1. Al2O3/Al0.25Ga0.75N(0001) with Ga_Al near the interface, 1.2 Å into the amorphous Al2O3 from interface 2, the N face, (000-1), of Al0.25Ga0.75N against Al2O3, at a site bonded to 1 N + 4 O, Fermi level at the VBM of Al0.25Ga0.75N, against α-Ga and fcc Al: HSE06 (remark: one site in one model; a hybrid's energy for a metal is a doubtful reference; not checked against measurements) formation energy (q = +1) 2.36 eV, formation energy (q = 0) 2.64 eV
2. Si-on-Al substitutional defect near the amorphous Al2O3/amorphous SiO2 heterointerface, 1.7 Å into the amorphous Al2O3 from interface 2, at a site bonded to 4 O, Fermi level at the VBM of amorphous Al2O3, against Si and fcc Al: r2SCAN (remark: one site in one model; not checked against measurements) formation energy (q = 0) 3.13 eV
3. interstitial O near the a-HfO2/a-In2O3 interface, 6.9 Å into the amorphous In2O3 from interface 1, bonded to 2 O at charge +2, bonded to 4 In at charge -2, Fermi level at the VBM of amorphous In2O3, against O2 molecules: HISS (remark: one site in one model; its depth differs with its charge; not checked against measurements) formation energy (q = +2) -3.02 eV, formation energy (q = +1) -1.08 eV, formation energy (q = -1) 3.77 eV, formation energy (q = -2) 5.37 eV
4. Cl on O's site in amorphous In-Zn oxide (In:Zn = 1:5), at an O site originally bonded to In at 2.04 Å, In at 2.08 Å, In at 2.13 Å, Fermi level at the conduction band minimum, against ½Cl2 and ½O2: r2SCAN (remark: a learned potential made the glass; not checked against measurements; one site in one model; the ion has left its site, so it's more like an interstitial near a neutral vacancy; in a larger cell the conduction band may take its electrons) defect formation energy, q = -1 2.09 eV
5. H interstitial near where Al2SiO5 meets the (0001) face of GaN, 2.3 Å into the amorphous Al2SiO5 from interface 2, the N face, (000-1), of GaN against Al2SiO5, bonded to 2 O at charge +1, bonded to 1 Al at charge -1, Fermi level at the VBM of GaN, against H2 molecules: HSE06 (remark: one site in one model; not checked against measurements) formation energy (q = +1) -2.25 eV, formation energy (q = -1) 3.17 eV
6. OH adsorbed on Rh(211) already carrying 2.8 CH2CHCH2 adsorbates per square nanometre, 1.07 nm² cell: r2SCAN+rVV10//rev-vdW-DF2 (remark: the same calculation in rev-vdW-DF2 missed its lab check on clean surfaces; the slab's lower magnetic state isn't used) formation energy referenced to gas-phase H2O and H2 -0.37 eV, shift in adsorption energy vs. the clean surface (positive if weaker) 0.33 eV
7. interstitial O near the interface of amorphous HfO2 on amorphous InGaZnO4, 4.5 Å into the amorphous InGaZnO4 from interface 2, bonded to 2 O at charge +2, bonded to 1 In + 2 Zn at charge -2, Fermi level at the VBM of amorphous InGaZnO4, against O2 molecules: HISS (remark: one site in one model; its depth differs with its charge; not checked against measurements) formation energy (q = -1) 3.63 eV
8. a Si vacancy near the interface of Hf0.5Zr0.5O2/SiO2 on Si(001), 7.2 Å into the Si from interface 1, the upper (001) face of Si against SiO2, at a site bonded to 4 Si, Fermi level at the VBM of Si, against Si: HISS (remark: one site in one model; not checked against measurements) formation energy (q = -2) 6.81 eV
9. surface-bound CH2CH on aluminum-terminated Ni2Al3(10-11): rev-vdW-DF2 (remark: this method missed its lab check) formation energy referenced to gas-phase CH4 and H2 1.52 eV
10. interstitial O atom near the interface of an Al2O3 layer on Ge(001), 0.5 Å into the Ge from interface 2, the lower (001) face of Ge against Al2O3, bonded to 3 Ge at charge 0, bonded to 1 Al + 2 Ge at charge -2, Fermi level at the VBM of Ge, against O2 molecules: HISS (remark: one site in one model; includes a wider rearrangement of the stack; the defect moves or rebonds away from this site; not converged with the cell's size; its depth differs with its charge; not checked against measurements) formation energy (q = -2) 0.48 eV
11. vacant O site near the interface of SiO2 on the (110) surface of Si0.75Ge0.25 strained to Si, 2.6 Å into the amorphous SiO2 from interface 2, at a site bonded to 2 Si, Fermi level at the VBM of Si0.75Ge0.25, against O2 molecules: HISS (remark: one site in one model; the carrier is trapped on other atoms nearby; its rebonding leaves an atom further out short of a bond; not checked against measurements) formation energy (q = +1) 6.50 eV
12. oxygen interstitial defect in amorphous In-Ga-Zn oxide of metal composition In:Ga:Zn = 1:2:1, at a site where it rests at charge 0 as a peroxide ion, with O bonded to In at 2.11 Å, Zn at 2.11 Å, and O bonded to Ga at 1.85 Å, In at 2.32 Å, Fermi level at the conduction band minimum, against ½O2: HSE06 (remark: a learned potential made the glass; not checked against measurements, and a related check on crystals missed; a single hole may be bound too weakly; one site in one model) defect formation energy, q = -1 0.02 eV
13. In vacancy close to the In0.5Ga0.5As(110)/Al2O3 interface, 2.6 Å into the In0.5Ga0.5As from interface 2, the lower (110) face of In0.5Ga0.5As against Al2O3, at a site bonded to 4 As, Fermi level at the VBM of In0.5Ga0.5As, against tetragonal In: r2SCAN (remark: one site in one model; includes a wider rearrangement of the stack; the defect moves or rebonds away from this site; a charge may be bound only by the small cell; an unsure charge correction; not checked against measurements) formation energy (q = -3) 2.32 eV
14. F_O in amorphous In-Zn oxide (In:Zn = 1:3), at an O site originally bonded to Zn at 1.99 Å, Zn at 2.02 Å, In at 2.13 Å, In at 2.30 Å, Fermi level at the conduction band minimum, against ½F2 and ½O2: HSE06 (remark: a learned potential made the glass; not checked against measurements; one site in one model; includes a lasting rearrangement of the glass) defect formation energy, q = +1 -1.38 eV
15. an O vacancy near the interface of amorphous La2O3 on amorphous HfO2, 5.7 Å into the amorphous La2O3 from interface 1, at a site bonded to 4 La, Fermi level at the VBM of amorphous La2O3, against O2 molecules: HSE06 (remark: one site in one model; a lower electronic state wasn't relaxed; not checked against measurements) formation energy (q = 0) 6.23 eV
16. a Si vacancy near the interface of pseudomorphic Ge on Si(001), 2.1 Å into the Si from interface 1, at a site bonded to 4 Si, Fermi level at the VBM of Ge, against Si: r2SCAN (remark: one site in one model; a nearby site is lower; not checked against measurements) formation energy (q = -2) 2.88 eV